Computed values

crystal	case	functional	remark	result
TaNI$_2$ adsorbed on the nitrogen-terminated (10$\bar{1}$1) face of epsilon-phase TaN	-	RPBE//rev-vdW-DF2	the same calculation in rev-vdW-DF2 missed its lab check; some starts fell apart, so it may be short-lived	ΔE$_{form}$ (ref. Ta(s), HI(g), NH$_3$(g), H$_2$(g)) -4.32 eV
incorporated water (one molecule, as H2O or two hydroxyls) in amorphous In-Ga-Zn-O with [In]:[Ga]:[Zn] = 1:2:1	at a site beside a void where it rests at charge 0 as two hydroxyls, with O bonded to Ga at 1.92 Å, Ga at 2.03 Å, and O bonded to Ga at 1.92 Å, Ga at 2.03 Å, Fermi level at the conduction band minimum, against water vapour	HSE06 (relaxed in HSE06)	a learned potential made the glass; not checked against measurements, and a related check on crystals missed; without dispersion; one site in one model; includes a lasting rearrangement of the glass	formation energy of the defect in the 0 charge state -0.91 eV